1. In-Zn-O in the amorphous phase (In:Zn at. ratio 1:2), In atom (neighbours O at 2.10, 2.16, 2.20 and 2.37 Å; nearest metal Zn at 2.94 Å; 1.84 Å from the defect) with the most spin in its sphere at an O vacancy (charge +1; the missing O was bonded to 2 In and 2 Zn; nearest metals In at 1.8 Å, Zn at 2.0 Å, In at 2.6 Å, Zn at 3.0 Å and Zn at 3.0 Å): LAK on r²SCAN geometries (remark: a learned potential made the glass; this form is never the stable one in HSE06) s-channel spin population in the atom's projector augmented-wave sphere 0.097 electrons, p-orbital spin population in the atom's PAW sphere 0.086 electrons, d spin density integrated over the atom's PAW sphere 0.004 electrons
2. amorphous multicomponent oxide with In, Ga and Zn cations in a mole ratio of 1:4:1, In atom (with a share of the trapped electrons; neighbours O at 2.03, 2.21, 2.52 and 2.55 Å; nearest metal Ga at 2.59 Å; 2.82 Å from the defect) at an O vacancy holding one H (charge -1; as H on metal; the missing O was bonded to 3 Ga; nearest metals Ga at 1.8 Å, Ga at 2.0 Å, Ga at 2.3 Å, In at 2.8 Å and Ga at 2.9 Å): r²SCAN (remark: a learned potential made the glass; metals trap two of the electrons, and in HSE06 such forms are almost never as stable as charge +1; includes a lasting rearrangement of the glass) change in atomic-sphere s occupancy Δns (same atom, with the defect minus without) 0.23
3. a free-standing (101) film of 5 cation layers cut from polar orthorhombic (Pca21) HfO2, polar axis c, bare: r²SCAN+rVV10 (remark: not checked against measurements; it may have no barrier to the lower form; only metastable) polar displacement in the middle of the film as a fraction of the bulk value, along the bulk displacement direction 70 %, magnitude of the in-plane cation–anion polar displacement at the film center 0.236 Å, polar displacement of cations relative to anions at the film center, toward the positive surface 0.065 Å
4. Ga dangling bond with two As and one O back-bond near the Al2O3/Ga-terminated GaAs(001) interface, 0.8 Å into the GaAs from interface 1, the upper cation-terminated (001) face of GaAs against Al2O3, total charge 0, reaction: Ga• + H2O → Ga-OH + H: r²SCAN (remark: one path at one site in one model; the released atom ends up bonded, not free; an end point may not be fully relaxed; not checked against measurements) ETS relative to neutral DB + H2O(g) 0.24 eV